Relaxed structures from a DFT study of the etch step (*N)2(*NH)Hf(NH2) + HCl(g) → (*N)2(*NH)HfCl + NH3(g) (HCl replacing NH2; Hf in place of the reacting Si atom; the site also has a dative bond to *NH) on β-Si3N4(0001) with 6.0 NH2 and 6.0 NH per nm²

They can include metastable forms, forms that only their symmetry keeps from distorting, and reference structures, such as a clean host or a free molecule. Many lattices were held, and may come from another functional. Learned potentials proposed many of the starting structures, and made any amorphous part.

A slab (1 Cl, 43 H, 1 Hf, 68 N and 44 Si atoms), relaxed in r2SCAN+rVV10 with the first 60 atoms held:
157
Lattice="13.1581 0 0 -6.5791 11.3953 0 0 0 25" pbc="T T F"
H 10.907 0.976 6
H 6.859 1.361 6
H 1.971 1.461 6
H 4.328 4.775 6
H 0.28 5.159 6
H 8.55 5.26 6
H -2.251 8.573 6
H 6.859 8.958 6
H 1.971 9.058 6
H 4.546 1.866 6.36
H -0.657 2.727 6.36
H 9.269 3.005 6.359
H -2.033 5.664 6.36
H 5.922 6.525 6.36
H 2.689 6.803 6.359
H 4.546 9.463 6.36
H -0.657 10.323 6.36
H -3.89 10.602 6.359
N 8.772 0 7.197
Si 10.487 0.212 7.197
Si 7.731 1.379 7.197
Si 1.52 2.207 7.197
N -0.203 2.392 7.197
N 4.609 2.426 7.197
N 8.752 2.779 7.197
N 2.193 3.798 7.197
Si 3.908 4.011 7.197
Si 1.152 5.177 7.197
Si 8.099 6.006 7.197
N -1.97 6.225 7.197
N 6.376 6.191 7.197
N 2.173 6.577 7.197
N -4.386 7.597 7.197
Si -2.672 7.809 7.197
Si 7.731 8.975 7.197
Si 1.52 9.804 7.197
N -0.203 9.989 7.197
N 4.609 10.023 7.197
N -4.406 10.375 7.197
N 4.386 0 8.649
N 10.985 1.02 8.649
N 1.97 1.372 8.649
N 6.783 1.406 8.649
Si 5.059 1.591 8.649
Si -1.152 2.42 8.649
Si 9.251 3.586 8.649
N -2.193 3.799 8.649
N 4.406 4.818 8.649
N 0.203 5.205 8.649
N 8.549 5.171 8.649
Si -1.52 5.389 8.649
Si 5.427 6.218 8.649
Si 2.672 7.384 8.649
N 4.386 7.597 8.649
N -2.173 8.617 8.649
N 1.97 8.969 8.649
N 6.782 9.003 8.649
Si 5.059 9.188 8.649
Si -1.152 10.017 8.649
Si -3.908 11.183 8.649
N 8.765 0.02 10.139
Si 10.491 0.213 10.108
Si 7.726 1.41 10.114
Si 1.51 2.211 10.094
N -0.219 2.397 10.106
N 4.61 2.412 10.099
N 8.754 2.809 10.107
N 2.197 3.805 10.141
Si 3.915 4.004 10.109
Si 1.159 5.191 10.112
Si 8.084 5.997 10.103
N -1.953 6.21 10.099
N 6.36 6.191 10.094
N 2.182 6.596 10.1
N 8.77 7.58 10.131
Si -2.668 7.791 10.097
Si 7.736 8.962 10.095
Si 1.518 9.816 10.096
N -0.205 9.98 10.084
N 4.611 10.018 10.092
N -4.36 10.316 10.058
N 2.013 1.297 11.42
Si 5.036 1.561 11.548
N -2.172 8.602 11.547
Si -1.139 9.979 11.538
Si -3.873 11.151 11.474
N 10.983 1.013 11.564
N 6.769 1.454 11.579
Si -1.139 2.405 11.592
Si 9.258 3.62 11.57
N 4.434 4.792 11.575
N 0.228 5.219 11.576
N 8.541 5.195 11.569
Si -1.492 5.391 11.568
Si 5.421 6.218 11.559
Si 2.669 7.418 11.555
N 4.392 7.609 11.642
N 1.964 8.994 11.552
N 6.805 9.061 11.559
Si 5.077 9.202 11.556
N -2.167 11.353 11.608
N -2.179 3.803 11.668
N 4.339 2.344 12.941
N -2.021 6.274 12.937
N 6.44 6.277 12.927
N 2.163 6.575 12.949
N -0.148 10 12.928
N 4.556 10.065 12.935
Si 10.468 0.241 13.029
Si 7.723 1.388 13.026
N -0.158 2.349 13.001
N 8.746 2.753 12.956
Si 8.134 6.077 13.011
Si -2.67 7.849 13.022
Si 7.723 9.052 13.033
Si 1.546 9.814 13.02
N -4.434 10.481 12.971
Si 3.917 4.042 13.053
Si 1.152 5.19 13.054
N 8.754 0.017 13.18
N -4.381 7.683 13.169
Hf 1.794 1.91 13.335
N 2.237 3.892 13.287
H 9.514 2.677 13.628
H -2.419 5.647 13.636
H 2.912 6.551 13.639
H 6.096 6.96 13.604
H 4.179 9.428 13.637
H -3.669 10.387 13.646
H -0.574 10.575 13.649
H -0.491 3.064 13.656
H 4.792 1.955 13.77
N 6.707 1.422 14.44
N 4.547 4.809 14.447
N 0.131 5.119 14.441
N 8.696 5.255 14.42
N -2.229 8.758 14.422
N 2.098 9.006 14.44
N 6.731 8.967 14.44
N 10.866 1.127 14.454
H 8.441 4.283 14.529
H 5.51 5.105 14.495
H 11.837 1.334 14.644
H -0.546 5.851 14.597
H 1.78 8.063 14.613
H -1.248 8.863 14.637
H 6.094 9.741 14.583
H 6.479 2.339 14.809
H 7.009 0.832 15.204
H 10.378 0.828 15.287
H 4.155 4.531 15.335
H 0.591 4.833 15.295
H 8.622 5.765 15.29
H -2.763 8.539 15.253
H 7.261 8.797 15.287
H 2.116 9.562 15.284
Cl 2.156 1.189 15.639

A slab (1 Cl, 46 H, 1 Hf, 69 N and 44 Si atoms), relaxed in r2SCAN+rVV10 with the first 60 atoms held:
161
Lattice="13.1581 0 0 -6.5791 11.3953 0 0 0 25" pbc="T T F"
H 10.907 0.976 6
H 6.859 1.361 6
H 1.971 1.461 6
H 4.328 4.775 6
H 0.28 5.159 6
H 8.55 5.26 6
H -2.251 8.573 6
H 6.859 8.958 6
H 1.971 9.058 6
H 4.546 1.866 6.36
H -0.657 2.727 6.36
H 9.269 3.005 6.359
H -2.033 5.664 6.36
H 5.922 6.525 6.36
H 2.689 6.803 6.359
H 4.546 9.463 6.36
H -0.657 10.323 6.36
H -3.89 10.602 6.359
N 8.772 0 7.197
Si 10.487 0.212 7.197
Si 7.731 1.379 7.197
Si 1.52 2.207 7.197
N -0.203 2.392 7.197
N 4.609 2.426 7.197
N 8.752 2.779 7.197
N 2.193 3.798 7.197
Si 3.908 4.011 7.197
Si 1.152 5.177 7.197
Si 8.099 6.006 7.197
N -1.97 6.225 7.197
N 6.376 6.191 7.197
N 2.173 6.577 7.197
N -4.386 7.597 7.197
Si -2.672 7.809 7.197
Si 7.731 8.975 7.197
Si 1.52 9.804 7.197
N -0.203 9.989 7.197
N 4.609 10.023 7.197
N -4.406 10.375 7.197
N 4.386 0 8.649
N 10.985 1.02 8.649
N 1.97 1.372 8.649
N 6.783 1.406 8.649
Si 5.059 1.591 8.649
Si -1.152 2.42 8.649
Si 9.251 3.586 8.649
N -2.193 3.799 8.649
N 4.406 4.818 8.649
N 0.203 5.205 8.649
N 8.549 5.171 8.649
Si -1.52 5.389 8.649
Si 5.427 6.218 8.649
Si 2.672 7.384 8.649
N 4.386 7.597 8.649
N -2.173 8.617 8.649
N 1.97 8.969 8.649
N 6.782 9.003 8.649
Si 5.059 9.188 8.649
Si -1.152 10.017 8.649
Si -3.908 11.183 8.649
N -4.357 10.308 10.05
N 8.768 0.024 10.132
Si 10.491 0.22 10.108
Si 7.729 1.413 10.113
Si 1.505 2.206 10.099
N -0.222 2.399 10.105
N 4.611 2.414 10.093
N 8.755 2.813 10.109
Si 3.914 4.004 10.117
Si 1.159 5.19 10.12
Si 8.081 5.991 10.107
N -1.947 6.206 10.105
N 6.359 6.196 10.099
N 2.178 6.599 10.102
N 8.77 7.577 10.14
Si -2.663 7.784 10.098
Si 7.741 8.959 10.08
Si 1.523 9.819 10.101
N -0.202 9.97 10.079
N 4.614 10.022 10.091
N 2.196 3.801 10.151
N 1.991 1.279 11.421
Si -3.86 11.163 11.449
Si 5.043 1.554 11.532
Si 5.064 9.192 11.541
Si -1.14 9.974 11.526
N 10.998 1.002 11.571
N 6.773 1.458 11.576
Si -1.129 2.405 11.602
Si 9.259 3.62 11.574
N 4.438 4.782 11.588
N 0.243 5.221 11.597
N 8.535 5.198 11.579
Si -1.479 5.382 11.575
Si 5.408 6.215 11.559
Si 2.658 7.431 11.556
N 4.385 7.611 11.616
N -2.173 8.591 11.553
N 1.966 9.012 11.564
N 6.805 9.07 11.556
N -2.16 11.348 11.571
N -2.179 3.8 11.666
N 4.319 2.313 12.908
N -2.031 6.256 12.943
N 6.432 6.321 12.919
Si 7.803 9.044 12.948
N -0.174 10.007 12.918
N -4.355 10.44 12.944
Si 10.456 0.24 13.03
Si 7.719 1.382 13.032
N -0.15 2.374 13.002
N 8.747 2.747 12.957
Si 8.11 6.063 13.027
N 2.172 6.597 12.952
Si -2.653 7.834 13.031
N 4.563 10.046 12.954
Si 3.956 4.015 13.092
Si 1.179 5.208 13.084
Si 1.512 9.818 13.052
N 8.757 0.012 13.159
N -4.381 7.669 13.203
Hf 1.827 1.938 13.349
N 2.278 3.935 13.374
H 9.512 2.673 13.632
H -2.419 5.627 13.646
H 4.214 9.379 13.648
H -3.547 10.299 13.558
H -0.58 10.6 13.636
H -0.503 3.071 13.664
H 2.835 6.735 13.716
H 5.938 6.681 13.742
H 4.726 1.913 13.754
H 6.032 10.033 14.054
N 10.881 1.107 14.45
N 6.706 1.373 14.438
H 5.769 4.703 14.374
N 8.643 5.241 14.442
N -2.229 8.747 14.438
N 6.789 9.406 14.418
H 8.414 4.259 14.524
N 4.794 4.463 14.513
N 0.141 5.167 14.463
H 11.846 1.359 14.612
H -0.539 5.905 14.579
H 1.461 8.103 14.616
H -1.246 8.906 14.62
N 1.779 9.063 14.561
H 6.368 2.255 14.808
H 6.233 8.642 14.894
H 4.399 5.198 15.092
H 2.666 9.11 15.051
H 7.331 9.933 15.103
H 7.053 0.8 15.199
N 2.069 1.083 15.234
H 10.405 0.829 15.297
H 0.626 4.973 15.33
H 8.5 5.73 15.316
H -2.694 8.42 15.277
H 2.523 0.209 15.472
Cl 4.647 7.599 15.494
H 2.1 1.663 16.068

A slab (1 Cl, 46 H, 1 Hf, 69 N and 44 Si atoms), relaxed in r2SCAN+rVV10 with the first 60 atoms held:
161
Lattice="13.1581 0 0 -6.5791 11.3953 0 0 0 25" pbc="T T F"
H 10.907 0.976 6
H 6.859 1.361 6
H 1.971 1.461 6
H 4.328 4.775 6
H 0.28 5.159 6
H 8.55 5.26 6
H -2.251 8.573 6
H 6.859 8.958 6
H 1.971 9.058 6
H 4.546 1.866 6.36
H -0.657 2.727 6.36
H 9.269 3.005 6.359
H -2.033 5.664 6.36
H 5.922 6.525 6.36
H 2.689 6.803 6.359
H 4.546 9.463 6.36
H -0.657 10.323 6.36
H -3.89 10.602 6.359
N 8.772 0 7.197
Si 10.487 0.212 7.197
Si 7.731 1.379 7.197
Si 1.52 2.207 7.197
N -0.203 2.392 7.197
N 4.609 2.426 7.197
N 8.752 2.779 7.197
N 2.193 3.798 7.197
Si 3.908 4.011 7.197
Si 1.152 5.177 7.197
Si 8.099 6.006 7.197
N -1.97 6.225 7.197
N 6.376 6.191 7.197
N 2.173 6.577 7.197
N -4.386 7.597 7.197
Si -2.672 7.809 7.197
Si 7.731 8.975 7.197
Si 1.52 9.804 7.197
N -0.203 9.989 7.197
N 4.609 10.023 7.197
N -4.406 10.375 7.197
N 4.386 0 8.649
N 10.985 1.02 8.649
N 1.97 1.372 8.649
N 6.783 1.406 8.649
Si 5.059 1.591 8.649
Si -1.152 2.42 8.649
Si 9.251 3.586 8.649
N -2.193 3.799 8.649
N 4.406 4.818 8.649
N 0.203 5.205 8.649
N 8.549 5.171 8.649
Si -1.52 5.389 8.649
Si 5.427 6.218 8.649
Si 2.672 7.384 8.649
N 4.386 7.597 8.649
N -2.173 8.617 8.649
N 1.97 8.969 8.649
N 6.782 9.003 8.649
Si 5.059 9.188 8.649
Si -1.152 10.017 8.649
Si -3.908 11.183 8.649
N 8.767 0.021 10.124
Si 10.491 0.214 10.107
Si 7.73 1.406 10.109
Si 1.502 2.205 10.099
N -0.223 2.402 10.105
N 4.611 2.417 10.095
N 8.75 2.811 10.111
Si 3.906 4.001 10.093
Si 1.156 5.194 10.12
Si 8.086 5.994 10.104
N -1.947 6.209 10.103
N 6.36 6.186 10.096
N 2.182 6.597 10.104
N 8.77 7.574 10.122
Si -2.67 7.788 10.096
Si 7.736 8.958 10.101
Si 1.522 9.817 10.1
N -0.203 9.978 10.082
N 4.618 10.02 10.096
N -4.363 10.313 10.054
N 2.194 3.804 10.153
N 2.003 1.297 11.425
Si 5.04 1.547 11.53
Si 5.414 6.234 11.547
N -2.185 8.601 11.546
Si -1.149 9.977 11.526
Si -3.877 11.162 11.461
N 10.98 1.012 11.564
N 6.768 1.447 11.572
Si -1.145 2.408 11.592
Si 9.247 3.618 11.579
N 4.425 4.799 11.565
N 0.237 5.212 11.596
N 8.522 5.191 11.577
Si -1.488 5.387 11.575
Si 2.666 7.435 11.556
N 4.393 7.615 11.621
N 1.969 9.009 11.559
N 6.817 9.054 11.574
Si 5.089 9.204 11.559
N -2.172 11.352 11.576
N -2.191 3.805 11.67
N 4.361 2.328 12.935
N 6.411 6.25 12.942
N -2.024 6.274 12.94
N 2.18 6.576 12.941
N -0.165 10.006 12.906
N 4.568 10.056 12.941
Si 10.475 0.225 13.028
Si 7.725 1.366 13.018
N -0.172 2.376 12.995
N 8.733 2.751 12.977
Si 3.883 3.983 12.969
Si 8.12 6.085 13.014
Si -2.687 7.843 13.018
Si 1.522 9.819 13.046
N -4.41 10.503 12.968
N 8.767 0.01 13.136
Si 1.163 5.207 13.083
N -4.4 7.682 13.139
Si 7.741 9.085 13.064
Hf 1.766 1.889 13.37
N 2.259 3.912 13.383
H 9.524 2.637 13.618
H -2.418 5.649 13.644
H -3.631 10.403 13.623
H 4.949 2.02 13.727
H -0.558 3.023 13.686
H 2.778 6.782 13.743
H 5.981 6.813 13.681
H -0.682 10.27 13.734
H 4.5 9.452 13.757
H 5.802 4.696 14.197
N 6.704 1.479 14.443
N 4.81 4.569 14.443
N 8.662 5.273 14.432
N -2.256 8.733 14.44
N 10.864 1.105 14.461
H 8.515 4.279 14.522
N 0.143 5.179 14.47
H -0.55 5.906 14.572
H 1.386 8.122 14.621
N 1.746 9.067 14.564
N 6.972 9.241 14.577
H 11.838 1.291 14.662
H 6.489 10.12 14.719
H 4.528 5.522 14.838
H -1.304 8.686 14.78
H 6.635 0.616 14.974
H 6.411 8.502 14.992
H 2.653 9.055 15.018
H 7.048 2.187 15.083
H 4.709 3.886 15.193
H -2.906 8.598 15.205
H 10.375 0.774 15.285
N 1.891 1.115 15.286
H 0.624 4.998 15.341
H 8.601 5.772 15.308
Cl 4.407 7.337 15.503
H 1.922 0.14 15.562
H 1.831 1.671 16.133

A slab (1 Cl, 46 H, 1 Hf, 69 N and 44 Si atoms), relaxed in r2SCAN+rVV10 with the first 60 atoms held:
161
Lattice="13.1581 0 0 -6.5791 11.3953 0 0 0 25" pbc="T T F"
H 10.907 0.976 6
H 6.859 1.361 6
H 1.971 1.461 6
H 4.328 4.775 6
H 0.28 5.159 6
H 8.55 5.26 6
H -2.251 8.573 6
H 6.859 8.958 6
H 1.971 9.058 6
H 4.546 1.866 6.36
H -0.657 2.727 6.36
H 9.269 3.005 6.359
H -2.033 5.664 6.36
H 5.922 6.525 6.36
H 2.689 6.803 6.359
H 4.546 9.463 6.36
H -0.657 10.323 6.36
H -3.89 10.602 6.359
N 8.772 0 7.197
Si 10.487 0.212 7.197
Si 7.731 1.379 7.197
Si 1.52 2.207 7.197
N -0.203 2.392 7.197
N 4.609 2.426 7.197
N 8.752 2.779 7.197
N 2.193 3.798 7.197
Si 3.908 4.011 7.197
Si 1.152 5.177 7.197
Si 8.099 6.006 7.197
N -1.97 6.225 7.197
N 6.376 6.191 7.197
N 2.173 6.577 7.197
N -4.386 7.597 7.197
Si -2.672 7.809 7.197
Si 7.731 8.975 7.197
Si 1.52 9.804 7.197
N -0.203 9.989 7.197
N 4.609 10.023 7.197
N -4.406 10.375 7.197
N 4.386 0 8.649
N 10.985 1.02 8.649
N 1.97 1.372 8.649
N 6.783 1.406 8.649
Si 5.059 1.591 8.649
Si -1.152 2.42 8.649
Si 9.251 3.586 8.649
N -2.193 3.799 8.649
N 4.406 4.818 8.649
N 0.203 5.205 8.649
N 8.549 5.171 8.649
Si -1.52 5.389 8.649
Si 5.427 6.218 8.649
Si 2.672 7.384 8.649
N 4.386 7.597 8.649
N -2.173 8.617 8.649
N 1.97 8.969 8.649
N 6.782 9.003 8.649
Si 5.059 9.188 8.649
Si -1.152 10.017 8.649
Si -3.908 11.183 8.649
N 8.767 0.02 10.143
Si 10.491 0.213 10.097
Si 7.723 1.411 10.115
Si 1.507 2.2 10.1
N -0.22 2.402 10.103
N 4.606 2.411 10.098
N 8.758 2.804 10.11
Si 3.911 4.002 10.11
Si 1.159 5.189 10.116
Si 8.085 5.995 10.108
N -1.947 6.217 10.095
N 6.359 6.188 10.094
N 2.182 6.596 10.1
N 8.77 7.578 10.128
Si -2.668 7.794 10.097
Si 7.738 8.96 10.092
Si 1.514 9.816 10.098
N -0.207 9.983 10.087
N 4.612 10.018 10.093
N -4.356 10.309 10.054
N 2.194 3.799 10.152
N 1.973 1.271 11.426
Si 5.029 1.559 11.547
N -2.167 8.601 11.547
Si -1.145 9.985 11.543
Si -3.888 11.145 11.479
N 10.996 1.016 11.558
N 6.762 1.445 11.573
Si -1.137 2.43 11.586
Si 9.262 3.624 11.569
N -2.178 3.818 11.644
N 4.425 4.791 11.577
N 0.236 5.228 11.586
N 8.543 5.195 11.571
Si -1.487 5.402 11.564
Si 5.421 6.21 11.557
Si 2.67 7.422 11.554
N 4.393 7.606 11.639
N 1.959 8.997 11.557
N 6.804 9.06 11.557
Si 5.083 9.191 11.55
N -2.178 11.354 11.611
N 4.315 2.349 12.929
N 8.763 2.733 12.932
N -2.021 6.272 12.936
N 6.44 6.256 12.919
N -0.162 10.011 12.94
N 4.544 10.05 12.938
Si 10.421 0.203 12.955
Si 7.703 1.403 13.034
N -0.204 2.399 13.029
Si 8.131 6.057 13.029
N 2.17 6.595 12.956
Si -2.673 7.845 13.018
Si 7.728 9.027 13.029
Si 1.526 9.809 13.028
N -4.429 10.451 12.973
Si 3.916 4.054 13.067
Si 1.155 5.218 13.073
N 8.74 0.02 13.179
N -4.38 7.666 13.154
N 2.238 3.926 13.348
Hf 1.804 1.935 13.351
H -0.437 3.228 13.593
H -2.436 5.637 13.619
H 2.924 6.571 13.642
H 6.08 6.902 13.621
H 4.106 9.408 13.603
H -3.64 10.333 13.616
H -0.54 10.654 13.635
H 4.684 1.914 13.775
H 9.219 2.96 13.815
H 11.953 1.519 14.12
N 11.1 0.979 14.448
N 6.681 1.416 14.432
N 0.114 5.153 14.441
N -2.251 8.76 14.421
N 6.732 8.917 14.429
N 4.576 4.807 14.453
H 5.556 5.04 14.519
N 8.685 5.311 14.463
N 2.108 9.026 14.451
H 6.336 2.353 14.635
H -0.595 5.858 14.572
H 1.792 8.083 14.631
H -1.273 8.931 14.609
H 6.05 9.641 14.597
H 8.492 4.385 14.828
H 10.445 1.611 15.016
H 11.414 0.266 15.103
H 7.255 1.194 15.247
H 8.91 5.928 15.23
N 1.97 1.144 15.251
H 4.165 4.558 15.342
H 0.546 4.877 15.312
H -2.741 8.488 15.263
H 7.201 8.64 15.281
H 2.052 9.599 15.284
H 2.041 0.167 15.505
H 2.032 1.689 16.105
Cl 9.25 2.549 16.202
